DFT results

Calculations on a N_i center in ferroelectric orthorhombic ZrO2 (chemical potentials referenced to the elemental phases) with r2SCAN with HSE06 band edges (remark: a lower state may be missing; not checked against measurements) yield a defect formation energy at mid-gap of 4.44 eV and a defect charge state q (E_F at midgap) of -1 e. Calculations on a B_i center in tetragonal perovskite BaTiO3 (chemical potentials referenced to the elemental phases) with DFT-HSE06 (remark: the perfect host is probably unstable at 0 K; a lower state may be missing; not checked against measurements) yield a defect formation energy at mid-gap of -2.53 eV, a defect charge state q (E_F at midgap) of 3 e and an E_f(q = +3, E_F = E_VBM) of -7.58 eV. With DFT-HSE06, we obtain for an In_Al center in Al7BN8 (space group #8) (ordered alloy, 4-fold N-coordinated 4b site, mean host bond length 1.90 Å, pure-element chemical potentials) (remark: not checked against measurements) a defect formation energy at mid-gap of 3.66 eV, a defect charge state q (E_F at midgap) of 0.00 e, an E_f(q = +3, E_F = E_VBM) of 2.80 eV, an E_f(q = +2, E_F = E_VBM) of 2.95 eV, an E_f(q = 0, E_F = E_VBM) of 3.66 eV and an E_f(q = -1, E_F = E_VBM) of 8.35 eV. Calculations on Zn on C's site in 4H-SiC (space group P63mc) (on the 2b site with 4 Si neighbours at a mean 1.88 Å, with the pure elements as reservoirs) with rev-vdW-DF2 with HSE06 band edges (remark: not checked against measurements) yield a defect formation energy at mid-gap of 7.10 eV and a defect charge state q (E_F at midgap) of 1 e. Calculations on an Er substitutional on In in zinc-blende indium monoarsenide (Δμi = 0 for all elements, relative to the elemental phases) with r2SCAN+rVV10 with HSE06 band edges (remark: the guest's 4f shell is frozen; not checked against measurements) yield a defect formation energy at mid-gap of -1.22 eV and a defect charge state q (E_F at midgap) of 0.00 e. With r2SCAN with HSE06 band edges, we obtain for a W_Ti center in rutile TiO2 (space group #136) (chemical potentials referenced to the elemental phases) (remark: not checked against measurements) a defect formation energy at mid-gap of 1.51 eV and a defect charge state q (E_F at midgap) of 2 e. Calculations on a B_S center in greenockite (CdS) (chemical potentials referenced to the elemental phases) with r2SCAN+rVV10 with HSE06 band edges (remark: not checked against measurements) yield a defect formation energy at mid-gap of 5.11 eV and a defect charge state q (E_F at midgap) of 1 e. Calculations on a W_Si center in Si2ON2 (space group #36) (chemical potentials referenced to the elemental phases) with r2SCAN with HSE06 band edges (remark: not checked against measurements) yield a defect formation energy at mid-gap of 5.28 eV and a defect charge state q (E_F at midgap) of 0.00 e. Calculations on an Au_Hf center in m-HfO2 (chemical potentials referenced to the elemental phases) with DFT-HSE06 (remark: a hybrid suits this metal reservoir poorly; not checked against measurements) yield a defect formation energy at mid-gap of 11.79 eV, a defect charge state q (E_F at midgap) of -1 e, an E_f(q = +1, E_F = E_VBM) of 11.90 eV, an E_f(q = -1, E_F = E_VBM) of 14.63 eV, an E_f(q = -2, E_F = E_VBM) of 18.00 eV and an E_f(q = -3, E_F = E_VBM) of 21.61 eV. Calculations on a Sn_Ta center in B-Ta2O5 (chemical potentials referenced to the elemental phases) with rev-vdW-DF2 with HSE06 band edges (remark: not checked against measurements) yield a defect formation energy at mid-gap of 5.25 eV and a defect charge state q (E_F at midgap) of -1 e. With rev-vdW-DF2 with HSE06 band edges, we obtain for a H_i center in ceria (CeO2) (space group #225) (chemical potentials referenced to the elemental phases) (remark: not checked against measurements) a defect formation energy at mid-gap of 0.05 eV and a defect charge state q (E_F at midgap) of 1 e. With rev-vdW-DF2 with HSE06 band edges, we obtain for a Sc_Hf center in HfZrO4 (space group #65) (chemical potentials referenced to the elemental phases) (remark: not checked against measurements) a defect formation energy at mid-gap of 0.61 eV and a defect charge state q (E_F at midgap) of -1 e. With rev-vdW-DF2 with HSE06 band edges, we obtain for a C_i center in α-MoTe2 (chemical potentials referenced to the elemental phases) (remark: a lower state may be missing; not checked against measurements) a defect formation energy at mid-gap of 2.41 eV and a defect charge state q (E_F at midgap) of 0.00 e. Calculations on a Ce_Mo center in molybdenite (MoS2) (space group #194) (chemical potentials referenced to the elemental phases) with rev-vdW-DF2 with HSE06 band edges (remark: not checked against measurements) yield a defect formation energy at mid-gap of 0.60 eV and a defect charge state q (E_F at midgap) of -2 e. Calculations on a Pb_Mg center in B1 MgO (chemical potentials referenced to the elemental phases) with DFT-HSE06 (remark: not checked against measurements) yield a defect formation energy at mid-gap of 7.58 eV, a defect charge state q (E_F at midgap) of 0.00 e, an E_f(q = +2, E_F = E_VBM) of 1.59 eV, an E_f(q = +1, E_F = E_VBM) of 4.48 eV and an E_f(q = 0, E_F = E_VBM) of 7.58 eV. Calculations on a N_Te center in sphalerite ZnTe (chemical potentials referenced to the elemental phases) with DFT-HSE06 (remark: not checked against measurements) yield a defect formation energy at mid-gap of 1.89 eV, a defect charge state q (E_F at midgap) of -1 e and an E_f(q = -1, E_F = E_VBM) of 3.06 eV. With DFT-HSE06, we obtain for P on Ti's site in tetragonal PbTiO3 (space group P4mm) (with the pure elements as reservoirs) (remark: a hybrid suits this metal reservoir poorly; not checked against measurements) a defect formation energy at mid-gap of 3.56 eV, a defect charge state q (E_F at midgap) of 1 e, an E_f(q = +1, E_F = E_VBM) of 1.99 eV, an E_f(q = 0, E_F = E_VBM) of 4.68 eV and an E_f(q = -1, E_F = E_VBM) of 7.68 eV. Calculations on a Sb_Y center in YAl3N4 (space group #8) (ordered alloy, elemental reference states for all atomic chemical potentials) with DFT-HSE06 (remark: a hybrid suits this metal reservoir poorly; not checked against measurements) yield a defect formation energy at mid-gap of 3.50 eV, a defect charge state q (E_F at midgap) of 2 e, an E_f(q = +2, E_F = E_VBM) of -0.24 eV, an E_f(q = +1, E_F = E_VBM) of 2.38 eV and an E_f(q = 0, E_F = E_VBM) of 5.12 eV. Calculations on Na on Ta's site in ferroelectric LiTaO3 (space group R3c) (with the pure elements as reservoirs) with DFT-HSE06 (remark: a hybrid suits this metal reservoir poorly; not checked against measurements) yield a defect formation energy at mid-gap of 9.06 eV, a defect charge state q (E_F at midgap) of -4 e, an E_f(q = -1, E_F = E_VBM) of 14.50 eV, an E_f(q = -2, E_F = E_VBM) of 16.27 eV and an E_f(q = -4, E_F = E_VBM) of 20.04 eV. With DFT-HSE06, we obtain for a Li_i center in hexagonal La2O3 (space group #164) (chemical potentials referenced to the elemental phases) (remark: a lower state may be missing; not checked against measurements) a defect formation energy at mid-gap of 0.01 eV, a defect charge state q (E_F at midgap) of 1 e, an E_f(q = +1, E_F = E_VBM) of -2.63 eV and an E_f(q = 0, E_F = E_VBM) of 2.18 eV. Calculations on a Ga_Ge center in GeSi3 (space group #115) (ordered alloy, elemental reference states for all atomic chemical potentials) with rev-vdW-DF2 with HSE06 band edges (remark: not checked against measurements) yield a defect formation energy at mid-gap of 0.42 eV and a defect charge state q (E_F at midgap) of -1 e. Calculations on Er on Ge's site in zinc-blende GeSi (space group F-43m) (with the pure elements as reservoirs) with DFT-HSE06 (remark: the guest's 4f shell is frozen; not checked against measurements) yield a defect formation energy at mid-gap of 2.22 eV, a defect charge state q (E_F at midgap) of -1 e and an E_f(q = -1, E_F = E_VBM) of 2.77 eV. Calculations on an Al_Pb center in Pb2ZrTiO6 (space group #160) (Wyckoff 3a site with 9 O neighbours, mean distance 2.77 Å, chemical potentials set to the elemental phases) with DFT-HSE06 (remark: not checked against measurements) yield a defect formation energy at mid-gap of -2.61 eV, a defect charge state q (E_F at midgap) of 1 e, an E_f(q = +1, E_F = E_VBM) of -4.58 eV and an E_f(q = 0, E_F = E_VBM) of -1.52 eV. Calculations on Zr on Si's site in β-Si3N4 (space group P63/m) (with the pure elements as reservoirs) with rev-vdW-DF2 with HSE06 band edges (remark: not checked against measurements) yield a defect formation energy at mid-gap of 1.05 eV and a defect charge state q (E_F at midgap) of 0.00 e.